Computed values

In4AlPSb4 (space group R3m) was studied in DFT-PBEsol, where its formation energy from the elements equals -0.1 eV per atom.

Within optPBE-vdW, ZrTa2C (space group #65) is found to have a formation energy from the elements of -0.5 eV per atom.

Within MS-B86bl, CsSrGaCl6 (space group P312) is found to have a theoretical minimum vertical band gap of 4.133 eV.

Within hybrid DFT (HSE06), CsAg2Cl2I (space group #11) is found to have a theoretical band-gap energy of 3.4 eV.

Within SevenNet-0 (machine-learned potential), NbWMoFe (space group #44) is found to have an atomic volume of 15 A^3/atom.

Within DFT-PBEsol, K3AuO2 (space group #72) is found to have an atomic volume of 20 A^3/atom.

Sc3IrGa5 (space group #189) was studied in DFT (r2SCAN), where its D_calc equals 7.181 g/cc, its mean distance to the closest neighbouring atom equals 2.635 Å, its cell parameter a equals 6.635 Å, its lattice constant c equals 4.099 Å and its mean distance between the scandium site and the 15 closest atoms equals 3.117 Å.

Mg2AuAg (space group #123) was studied in DFT (LDA) (remark: doubtful: it includes the strain energy of another functional's geometry), where its E − E(Fm-3m) equals 12.90 meV atom⁻¹.

Within DFT-PBEsol, GaAl4Sb2As3 (space group #160) is found to have an atomic volume of 25 A^3/atom.

Within hybrid DFT (HSE06), CdZnO2 (space group P3m1) is found to have a theoretical minimum vertical band gap of 0.952 eV.

Within vdW-DF-cx, Cs2AuBr (space group #225) is found to have an atomic volume of 36 A^3/atom.

PbCd2Se3 (space group Imm2) was studied in MS1 (remark: doubtful), where its harmonic mean of the directional hole effective masses equals 1.002 m_0.

W2O3 (space group P63/mmc) was studied in HSE06+D3(BJ), where its min. optical phonon freq. at Γ (imag. as negative) equals -400.8 cm⁻¹.

Within r²SCAN+SOC, ZrNbAlC (space group P63mc) is found to have an atomic volume of 16 A^3/atom.

Within DFT-PBEsol, CaRuO4 (space group #88) is found to have a total magnetic moment per atom of 0.0 Bohr magnetons per atom.

InAl2P2As (space group #44) was studied in DFT-PBEsol (remark: doubtful), where its relative permittivity εr (electronic contribution, averaged over directions) equals 9.683, its average lattice thermal conductivity at room temperature equals 23.72 W m-1 K-1, its mean κ_lat of the monoisotopic crystal at room temperature equals 23.75 W m-1 K-1 and its long-wavelength index of refraction (isotropic average) equals 3.112.